Relaxed structures from a DFT study of interstitial O near the interface of SiO2 on Si0.5Ge0.5(001) strained to Si

They can include metastable forms and reference structures, such as a clean host or a free molecule. Learned potentials proposed many of the starting structures, and made any amorphous part.

A periodic cell (Ge44H6O70Si89, charge -1, net moment 1 μB), relaxed in HSE06:
209
Lattice="10.8886 0 0 0 10.8886 0 0.5626 0.159 30.5215" pbc="T T T"
O 2.869 8.148 0.157
O 8.374 2.671 0.278
Si 4.401 4.163 0.635
Si 1.695 7.075 0.597
Si 3.934 9.314 0.644
Si 1.317 1.23 0.71
Si 9.149 9.119 0.74
Si 7.277 1.548 0.78
Si 7.513 7.354 0.774
Si 9.446 3.784 0.853
Si 2.807 5.398 1.884
Si 8.313 5.496 2.011
Ge 0.138 8.227 1.967
Ge 5.626 8.224 1.955
Si 2.792 10.857 2.018
Ge 5.71 2.8 2.058
Si 8.277 10.819 2.123
Ge 0.11 2.627 2.182
Ge 4.21 6.76 3.322
Ge 4.208 1.377 3.364
Si 1.541 4.076 3.404
Ge 9.715 6.789 3.439
Si 1.486 9.535 3.449
Si 7.019 4.155 3.481
Si 6.885 9.548 3.494
Ge 9.621 1.258 3.567
Si 2.887 2.756 4.801
Ge 5.556 5.423 4.844
Si 2.878 8.164 4.757
Si 8.307 8.186 4.805
Si 8.32 2.758 4.86
Ge 0.175 5.387 4.859
Ge 0.14 10.797 4.941
Ge 5.53 10.891 4.878
Ge 1.549 1.369 6.235
Ge 1.574 6.803 6.23
Ge 6.978 6.811 6.232
Si 4.157 9.498 6.229
Ge 6.965 1.387 6.257
Si 4.194 4.071 6.251
Si 9.664 4.054 6.263
Si 9.608 9.473 6.29
Si 8.302 5.39 7.627
Ge 5.578 8.196 7.642
Si 2.839 10.836 7.636
Ge 0.156 2.728 7.674
Ge 5.585 2.761 7.672
Si 2.872 5.406 7.658
Ge 0.151 8.155 7.656
Si 8.287 10.856 7.657
Ge 4.179 1.337 9.025
Ge 9.651 6.744 9.041
Ge 9.637 1.333 9.083
Si 1.548 4.062 9.064
Si 6.988 4.083 9.074
Ge 4.208 6.793 9.077
Si 1.516 9.513 9.062
Si 6.947 9.533 9.059
Si 8.306 8.159 10.392
Si 2.882 2.722 10.454
Si 8.303 2.737 10.486
Ge 5.608 5.404 10.493
Ge 11.037 5.363 10.468
Si 2.857 8.193 10.47
Ge 11.033 10.828 10.496
Ge 5.538 10.857 10.458
Si 9.611 9.448 11.826
Ge 1.572 1.336 11.885
Ge 6.909 1.363 11.869
Si 4.216 4.041 11.871
Si 9.665 4.048 11.897
Ge 1.547 6.759 11.863
Ge 7.009 6.824 11.873
Si 4.154 9.553 11.894
Ge 10.98 8.101 13.238
Ge 5.586 8.235 13.231
Si 8.215 10.759 13.159
Ge 11.066 2.706 13.289
Si 2.915 5.385 13.264
Si 8.348 5.42 13.272
Ge 5.538 2.729 13.36
Si 2.848 10.856 13.38
Ge 9.589 1.189 14.496
Ge 4.269 6.819 14.64
Si 1.447 9.414 14.646
Si 1.599 4.054 14.673
Si 7.017 4.098 14.652
Si 6.928 9.531 14.698
Ge 9.651 6.765 14.774
Ge 4.172 1.354 14.878
Si 8.38 2.668 15.859
Si 10.863 10.69 15.93
Si 2.849 8.144 16.028
Ge 11.127 5.358 16.105
Ge 5.827 5.59 16.052
Si 8.266 8.215 16.095
Ge 5.644 10.861 16.216
Si 3.013 2.962 16.254
O 1.032 0.864 16.587
Si 10.025 3.577 17.215
Si 4.26 4.548 17.376
Si 1.851 6.545 17.399
Si 4.112 9.485 17.456
Si 9.346 9.743 17.469
Si 0.76 1.985 17.726
O 2.248 2.637 17.712
Ge 7.013 6.971 17.675
O 3.079 5.576 17.877
H 3.164 10.407 18.142
O 8.276 10.825 18.095
Si 6.824 0.708 18.171
O 7.107 2.306 18.403
H 9.542 4.006 18.535
O 5.086 4.006 18.663
O 1.149 7.181 18.718
O 10.035 8.926 18.706
Si 5.467 8.216 18.903
O 11.197 1.196 19.055
O 5.782 0.391 19.35
Si 6.423 3.428 19.367
O 9.664 6.405 19.518
Si 10.697 7.658 19.471
O 7.602 4.519 19.574
Si 8.078 6.06 19.698
O 4.66 7.193 19.917
O 6.429 9.082 19.868
Si 10.963 1.218 20.651
O 5.964 2.936 20.81
Si 5.72 10.401 20.822
O 11.127 8.141 20.946
O 9.382 1.154 21.012
O 0.744 2.575 21.175
O 7.788 6.456 21.254
O 0.766 10.768 21.253
O 3.361 2.969 21.435
O 4.72 0.71 21.501
Si 4.511 7.672 21.474
O 4.705 9.256 21.563
Si 4.797 2.268 21.72
O 7.091 10.759 21.67
O 1.644 4.905 21.941
O 3.023 7.231 21.95
Si 11.004 9.438 21.903
Si 1.9 3.291 22.038
Si 8.583 0.184 22.06
O 9.432 9.696 22.165
O 5.542 6.878 22.452
Si 7.01 6.264 22.663
Si 2.365 6.054 22.815
O 6.968 4.699 23.114
O 5.239 2.654 23.243
O 0.849 9.155 23.307
O 8.648 0.911 23.503
O 1.695 2.726 23.539
O 3.535 5.288 23.632
O 1.365 6.666 23.927
O 7.715 7.063 23.891
Si 6.237 3.602 24.062
H 2.167 3.139 24.264
Si 0.712 8.04 24.456
O 10.067 7.744 24.782
Si 8.078 1.261 24.949
O 7.269 2.659 24.881
O 5.393 4.417 25.19
Si 3.966 5.152 25.163
Si 8.604 7.288 25.212
O 7.157 10.907 25.482
O 2.8 4.228 25.826
O 1.408 8.57 25.801
O 9.346 1.49 25.942
O 4.061 6.598 25.866
O 8.71 5.89 26.049
O 8.012 8.469 26.166
O 5.479 8.848 26.223
H 2.808 10.614 26.337
Si 6.9 9.617 26.427
O 0.794 2.696 26.642
Si 4.58 7.692 26.93
Si 2.162 9.438 26.927
Si 10.176 2.253 27.083
Si 2.062 3.58 27.101
O 9.396 3.639 27.447
Si 8.988 5.214 27.487
O 3.298 8.45 27.574
O 3.141 2.643 27.855
O 5.316 4.178 27.939
O 5.447 6.862 28.036
O 1.1 9.951 28.045
O 6.915 10.193 27.952
O 1.628 4.775 28.087
O 10.202 6.042 28.207
O 10.349 1.182 28.304
O 5.391 1.478 28.288
O 7.632 5.353 28.355
Si 4.588 2.854 28.532
Si 6.049 5.471 28.606
Si 6.165 0.252 29.019
Si 11.024 10.784 29.037
Si 0.596 5.532 29.06
O 9.925 9.774 29.69
O 1.428 6.709 29.796
H 7.776 7.268 29.869
O 5.107 10.238 29.855
O 7.251 0.931 29.997
O 4.432 3.168 30.115
O 10.917 4.481 30.137
O 5.773 5.405 30.212
O 0.955 0.381 30.338
H 2.514 2.293 30.28

A periodic cell (Ge44H6O70Si89, charge -2), relaxed in HSE06:
209
Lattice="10.8886 0 0 0 10.8886 0 0.5626 0.159 30.5215" pbc="T T T"
O 2.876 8.151 0.151
O 8.382 2.674 0.274
Si 4.41 4.168 0.636
Si 1.701 7.08 0.597
Si 3.94 9.317 0.645
Si 1.324 1.234 0.706
Si 9.157 9.123 0.738
Si 7.284 1.553 0.78
Si 7.524 7.359 0.771
Si 9.453 3.788 0.853
Si 2.815 5.403 1.883
Si 8.321 5.5 2.009
Ge 0.145 8.233 1.966
Ge 5.636 8.228 1.952
Si 2.798 10.861 2.015
Ge 5.718 2.805 2.058
Si 8.287 10.824 2.12
Ge 0.12 2.632 2.178
Ge 4.221 6.764 3.32
Ge 4.216 1.381 3.363
Si 1.551 4.081 3.403
Ge 9.724 6.793 3.438
Si 1.494 9.54 3.449
Si 7.029 4.161 3.479
Si 6.895 9.552 3.492
Ge 9.633 1.262 3.563
Si 2.897 2.76 4.8
Ge 5.568 5.428 4.845
Si 2.889 8.169 4.754
Si 8.317 8.19 4.805
Si 8.333 2.764 4.853
Ge 0.187 5.392 4.859
Ge 0.151 10.802 4.942
Ge 5.542 10.896 4.877
Ge 1.56 1.374 6.237
Si 4.207 4.074 6.249
Ge 1.587 6.808 6.228
Ge 6.989 6.815 6.234
Si 4.168 9.501 6.226
Ge 6.981 1.395 6.252
Si 9.675 4.057 6.261
Si 9.618 9.478 6.289
Si 8.315 5.393 7.626
Ge 5.587 8.2 7.643
Si 2.854 10.84 7.634
Ge 0.165 2.732 7.676
Ge 5.603 2.766 7.669
Si 2.886 5.41 7.656
Ge 0.163 8.16 7.654
Si 8.299 10.862 7.656
Ge 4.204 1.337 9.018
Ge 9.665 6.748 9.038
Ge 9.648 1.335 9.088
Si 1.563 4.066 9.06
Si 7.002 4.088 9.077
Ge 4.221 6.794 9.08
Si 1.529 9.519 9.06
Si 6.959 9.54 9.056
Si 2.906 2.723 10.439
Si 8.317 8.165 10.386
Si 8.313 2.739 10.491
Ge 5.625 5.411 10.499
Ge 11.052 5.367 10.462
Si 2.869 8.198 10.468
Ge 11.05 10.83 10.499
Ge 5.557 10.862 10.464
Si 9.619 9.451 11.824
Ge 1.604 1.34 11.872
Ge 6.923 1.364 11.887
Si 4.233 4.037 11.867
Si 9.682 4.053 11.89
Ge 1.558 6.766 11.86
Ge 7.03 6.835 11.879
Si 4.169 9.554 11.896
Ge 10.984 8.1 13.238
Ge 5.606 8.247 13.241
Si 8.257 10.777 13.175
Ge 11.09 2.699 13.262
Si 2.934 5.392 13.252
Si 8.352 5.411 13.27
Ge 5.56 2.75 13.373
Si 2.862 10.856 13.381
Ge 9.595 1.264 14.497
Si 1.602 4.066 14.642
Ge 4.292 6.811 14.639
Si 1.446 9.416 14.646
Si 7.104 4.042 14.668
Si 6.943 9.558 14.709
Ge 9.662 6.752 14.77
Ge 4.184 1.357 14.881
Si 10.847 10.709 15.905
Si 8.17 2.436 15.966
Ge 5.858 5.546 16.022
Si 2.837 8.116 16.018
Ge 11.1 5.304 16.108
Si 8.265 8.203 16.086
Si 2.994 2.968 16.233
Ge 5.633 10.861 16.247
O 1.037 0.827 16.616
Si 9.904 3.505 17.112
Si 4.277 4.526 17.352
Si 1.845 6.499 17.381
Si 4.088 9.453 17.452
Si 9.341 9.734 17.454
Si 0.705 2.003 17.688
O 2.186 2.683 17.674
Ge 7.002 6.954 17.661
O 3.104 5.564 17.857
O 8.258 10.758 18.146
Si 6.837 0.712 18.18
H 3.129 10.343 18.166
H 9.533 3.991 18.457
O 7.151 2.261 18.598
O 5.101 3.964 18.636
O 1.159 7.13 18.717
O 10.076 8.912 18.667
Si 5.453 8.193 18.894
O 11.18 1.251 19.058
O 5.755 0.35 19.336
Si 6.413 3.431 19.421
Si 10.71 7.643 19.448
O 9.66 6.408 19.526
O 7.577 4.537 19.624
Si 8.071 6.072 19.697
O 4.649 7.167 19.919
O 6.407 9.044 19.887
Si 10.928 1.232 20.641
Si 5.701 10.388 20.806
O 5.891 3.011 20.869
O 11.136 8.144 20.925
O 9.348 1.141 21.004
O 0.676 2.58 21.227
O 0.742 10.78 21.234
O 7.79 6.482 21.261
O 4.725 0.716 21.512
O 3.301 2.933 21.49
Si 4.498 7.672 21.462
O 4.661 9.261 21.55
O 7.069 10.729 21.676
Si 4.758 2.269 21.752
O 3.012 7.224 21.95
Si 10.996 9.44 21.875
Si 8.562 0.163 22.048
O 1.616 4.906 21.96
Si 1.844 3.288 22.074
O 9.425 9.683 22.156
O 5.532 6.896 22.459
Si 7 6.277 22.655
Si 2.353 6.055 22.816
O 6.949 4.71 23.112
O 5.201 2.654 23.282
O 0.845 9.163 23.284
O 8.635 0.89 23.497
O 1.626 2.757 23.589
O 3.525 5.287 23.634
O 1.362 6.676 23.935
O 7.706 7.067 23.895
Si 6.224 3.611 24.059
H 2.141 3.154 24.292
Si 0.709 8.058 24.439
O 10.063 7.767 24.777
Si 8.074 1.266 24.937
O 7.27 2.667 24.868
O 5.397 4.433 25.198
Si 3.966 5.159 25.161
Si 8.604 7.299 25.204
O 7.152 10.92 25.491
O 2.805 4.234 25.836
O 1.406 8.6 25.782
O 9.346 1.502 25.929
O 4.056 6.608 25.86
O 8.722 5.903 26.044
O 8.009 8.476 26.164
O 5.475 8.858 26.228
H 2.822 10.626 26.339
Si 6.899 9.625 26.428
O 0.795 2.702 26.65
Si 4.574 7.698 26.926
Si 2.162 9.451 26.918
Si 10.172 2.26 27.076
Si 2.066 3.585 27.105
O 9.395 3.647 27.44
Si 8.992 5.224 27.481
O 3.29 8.455 27.566
O 3.143 2.645 27.86
O 5.319 4.18 27.938
O 5.438 6.866 28.032
O 1.099 9.964 28.034
O 6.919 10.196 27.955
O 1.635 4.781 28.092
O 10.207 6.047 28.206
O 10.339 1.186 28.295
O 5.396 1.481 28.287
O 7.632 5.365 28.343
Si 4.591 2.857 28.534
Si 6.049 5.477 28.601
Si 6.17 0.257 29.021
Si 11.023 10.793 29.031
Si 0.599 5.538 29.061
O 9.931 9.778 29.684
O 1.43 6.717 29.794
H 7.789 7.272 29.865
O 5.11 10.243 29.853
O 7.256 0.937 29.995
O 4.439 3.172 30.116
O 10.92 4.485 30.134
O 5.779 5.41 30.207
O 0.956 0.395 30.327
H 2.527 2.29 30.274

A periodic cell (Ge44H6O69Si89), relaxed in r2SCAN:
208
Lattice="10.8886 0 0 0 10.8886 0 0.5626 0.159 30.5215" pbc="T T T"
O 2.85 8.128 0.143
O 8.373 2.642 0.265
Si 4.391 4.128 0.642
Si 1.675 7.052 0.588
Si 3.91 9.3 0.636
Si 1.28 1.253 0.703
Si 9.128 9.098 0.744
Si 7.27 1.527 0.783
Si 9.44 3.761 0.85
Si 7.492 7.337 0.761
Si 2.792 5.375 1.88
Ge 5.611 8.218 1.948
Si 8.309 5.484 1.997
Ge 0.13 8.216 1.961
Si 2.771 10.861 1.994
Ge 5.714 2.787 2.066
Si 8.274 10.806 2.131
Ge 0.093 2.626 2.205
Ge 4.204 6.747 3.314
Ge 4.199 1.368 3.358
Si 1.532 4.072 3.416
Ge 9.709 6.779 3.436
Si 1.482 9.533 3.438
Si 7.025 4.146 3.482
Si 6.875 9.536 3.497
Ge 9.615 1.246 3.578
Si 2.881 8.165 4.75
Si 2.892 2.753 4.806
Ge 5.565 5.422 4.839
Si 8.308 8.18 4.81
Si 8.326 2.754 4.87
Ge 0.176 5.393 4.869
Ge 0.15 10.794 4.943
Ge 5.526 10.887 4.879
Ge 1.557 1.367 6.24
Si 4.21 4.075 6.25
Ge 1.581 6.813 6.232
Ge 6.982 6.806 6.238
Si 4.161 9.493 6.235
Ge 6.967 1.384 6.259
Si 9.674 4.055 6.274
Si 9.62 9.473 6.289
Si 8.317 5.399 7.639
Ge 5.59 8.196 7.65
Si 2.851 10.842 7.647
Ge 0.176 2.735 7.683
Ge 5.602 2.767 7.675
Si 2.896 5.424 7.656
Ge 0.166 8.168 7.662
Si 8.304 10.861 7.658
Ge 4.205 1.343 9.028
Ge 9.673 6.758 9.048
Ge 9.653 1.341 9.089
Si 1.581 4.077 9.056
Si 7.006 4.086 9.083
Ge 4.224 6.804 9.101
Si 1.524 9.526 9.078
Si 6.973 9.528 9.059
Si 8.333 8.168 10.414
Ge 5.578 10.864 10.449
Si 2.92 2.745 10.451
Si 8.331 2.751 10.499
Ge 0.192 5.385 10.456
Ge 5.638 5.408 10.51
Si 2.874 8.22 10.492
Ge 11.043 10.845 10.517
Ge 1.604 1.373 11.87
Ge 6.943 1.359 11.875
Si 4.254 4.046 11.895
Si 9.721 4.072 11.882
Ge 1.562 6.78 11.878
Ge 7.05 6.82 11.898
Si 9.62 9.47 11.86
Si 4.197 9.591 11.898
Ge 5.608 8.24 13.227
Si 8.238 10.791 13.222
Ge 11.111 2.735 13.283
Si 2.96 5.42 13.268
Si 8.433 5.429 13.289
Ge 11.007 8.136 13.265
Ge 5.579 2.709 13.376
Si 2.901 10.935 13.368
Ge 9.672 1.226 14.514
Si 7.126 4.035 14.618
Si 1.555 9.448 14.593
Si 1.628 4.109 14.666
Ge 4.271 6.871 14.662
Si 6.888 9.553 14.727
Ge 9.684 6.808 14.83
Ge 4.198 1.406 14.959
Ge 5.957 5.586 15.92
Si 11.003 10.711 15.88
Si 8.462 2.656 15.96
Si 8.221 8.242 16.132
Si 3.044 8.418 16.054
Ge 0.362 5.435 16.151
Si 3.02 3.098 16.305
Ge 5.62 10.846 16.333
O 1.115 0.896 16.626
Si 10.13 3.654 17.253
Si 4.408 4.675 17.322
Si 1.955 6.824 17.336
Si 7.377 1.191 17.426
Si 9.459 9.76 17.379
Ge 6.917 6.986 17.714
Si 0.82 2.024 17.752
O 2.299 2.719 17.774
O 3.564 6.142 17.942
O 8.48 10.963 17.948
Si 4.326 9.715 18.061
H 2.977 10.296 18.297
Si 4.723 7.464 18.538
H 9.655 4.03 18.596
O 6.878 2.066 18.717
O 5.125 4.082 18.655
O 1.199 7.232 18.735
O 10.067 8.971 18.686
O 0.358 1.232 19.079
Si 6.387 3.42 19.436
O 5.246 10.33 19.367
O 9.633 6.449 19.471
Si 10.698 7.689 19.453
O 7.627 4.464 19.573
Si 8.055 6.038 19.688
O 4.827 7.035 20.112
Si 10.902 1.284 20.652
O 9.301 1.231 20.942
O 5.834 3.058 20.892
O 11.077 8.173 20.949
Si 5.442 10.501 20.953
O 0.637 2.66 21.2
O 7.76 6.427 21.251
O 0.659 10.827 21.297
O 6.997 10.799 21.3
O 4.56 0.83 21.542
O 3.241 3.073 21.513
Si 4.61 7.589 21.623
O 4.935 9.159 21.71
Si 4.675 2.413 21.81
Si 8.443 0.237 21.91
O 1.556 5.029 21.942
Si 10.869 9.478 21.89
O 3.073 7.288 22.028
O 9.272 9.735 22.04
Si 1.758 3.408 22.084
O 5.59 6.789 22.624
Si 7.092 6.198 22.719
Si 2.326 6.12 22.859
O 7.049 4.629 23.157
O 5.165 2.7 23.323
O 0.649 9.215 23.324
O 8.352 0.924 23.369
O 1.522 2.864 23.584
O 3.459 5.279 23.653
O 7.877 7.032 23.863
O 1.344 6.77 23.954
Si 6.229 3.612 24.132
H 2.019 3.24 24.318
Si 0.694 8.135 24.516
Si 8.01 1.218 24.914
O 7.188 2.616 24.968
O 10.112 7.777 25.017
O 5.402 4.513 25.196
Si 3.924 5.154 25.187
Si 8.63 7.249 25.278
O 7.147 10.836 25.465
O 1.526 8.751 25.737
O 9.362 1.451 25.792
O 2.805 4.16 25.829
O 3.962 6.601 25.888
O 8.683 5.816 26.045
O 7.936 8.388 26.202
O 5.418 8.837 26.224
Si 6.858 9.57 26.445
H 2.918 10.693 26.543
O 0.777 2.647 26.619
Si 10.145 2.191 27.007
Si 4.538 7.674 26.956
Si 2.208 9.494 26.997
Si 2.044 3.525 27.109
O 9.349 3.56 27.395
Si 8.959 5.137 27.488
O 3.274 8.428 27.636
O 3.108 2.583 27.877
O 5.252 4.155 27.927
O 5.443 6.832 28.017
O 6.905 10.164 27.956
O 1.618 4.746 28.067
O 1.079 9.929 28.075
O 10.265 1.108 28.217
O 10.174 5.97 28.201
O 5.391 1.452 28.261
O 7.602 5.277 28.352
Si 4.565 2.811 28.538
Si 6.019 5.431 28.601
Si 6.15 0.23 29.02
Si 10.974 10.774 29.031
Si 0.584 5.49 29.055
O 9.89 9.754 29.689
O 1.402 6.685 29.782
O 5.076 10.215 29.833
H 7.755 7.257 29.852
O 7.234 0.905 30.002
O 4.448 3.108 30.128
O 10.928 4.42 30.126
O 5.741 5.379 30.205
O 0.879 0.448 30.317
H 2.462 2.339 30.284
